Task: estimate the HSE06 result for a (001)-oriented surface of cubic chromium(III) nitride (18.2 Å thick) (remark: not the ground state).
Answer: largest spin moment on one atom 2.929 μB

Task: estimate the r2SCAN+rVV10 result for an As atom occupying a S lattice site (site 1 of 4) in monoclinic CsCrP$_{2}$S$_{7}$ (C2, no. 5) (substituted fraction x = 1/28).
Answer: largest spin moment on one atom 2.838 μB

Task: estimate the TASK result for GdAlO3 perovskite (Pnma).
Answer: largest spin moment on one atom 6.750 μB
In experiments on it, the ordered moment is 6.1 μB (for Gd, below 0.83 of the Néel temperature, neutron diffraction).

Q: What does vdW-DF-C09 give for H substituting for O (site 3 of 3) in Ta2Cr2O11 (R-3m) (1 in 22) (remark: doubtful: differences from other cells or methods may come from unequal k-meshes, smearings or other settings)?
A: The largest spin moment on one atom is 0.857 μB.

Task: estimate the r2SCAN+rVV10 result for a (100)-oriented surface of tetragonal BaTiNiAs$_{2}$ (I$\bar{4}$m2, no. 119) (6.0 Å thick).
Answer: largest spin moment on one atom 0.630 μB

Task: estimate the HSE06 result for the (100) surface of LaCoO3 (Pnma) (10.6 Å film).
Answer: largest spin moment on one atom 1.892 μB

Task: estimate the SOGGA result for Mg2CeSi2 (P4/mmm).
Answer: largest spin moment on one atom 0.393 μB

Q: What does r²SCAN give for tetragonal KNaEuNbO$_{5}$ (P4/nmm, no. 129)?
A: The largest spin moment on one atom is 5.898 μB.

Q: What does r²SCAN give for a (001)-oriented surface of triclinic ZnVO$_{3}$ (P$\bar{1}$, no. 2) (5.0 Å thick)?
A: The largest spin moment on one atom is 0.786 μB.

Task: estimate the r²SCAN result for a Ge atom occupying a Bi lattice site in trigonal trisodium bismuthide (P$\bar{3}$c1, no. 165) (substituted fraction x = 1/6) (remark: doubtful: differences from other cells or methods may come from unequal k-meshes, smearings or other settings).
Answer: largest spin moment on one atom 0.384 μB

Task: estimate the HSE03 result for rhombohedral Ce$_{2}$SeF$_{4}$ (R$\bar{3}$m, no. 166).
Answer: largest spin moment on one atom 0.921 μB

Task: estimate the PBEsol result for a S atom occupying a Cl lattice site in orthorhombic BaVO$_{3}$Cl (Pnma, no. 62) (substituted fraction x = 1/8) (remark: doubtful: two programs disagree under PBEsol).
Answer: largest spin moment on one atom 0.701 μB

Task: estimate the WC result for tetragonal VGeO$_{4}$ (I4$_{1}$md, no. 109).
Answer: largest spin moment on one atom 0.862 μB

Q: What does PBEsol give for a neutral vacant Be site in tetragonal BeCdSe$_{2}$ (I$\bar{4}$2d, no. 122) (calculated in a cell of 32 atoms)?
A: The largest spin moment on one atom is 0.000 μB.

Task: estimate the r²SCAN result for triclinic ferrous dititanate (P$\bar{1}$, no. 2).
Answer: largest spin moment on one atom 3.607 μB

Q: What does LDA give for monoclinic In$_{2}$MnZr$_{2}$S$_{6}$ (C2/m, no. 12) (remark: not the ground state)?
A: The largest spin moment on one atom is 4.213 μB.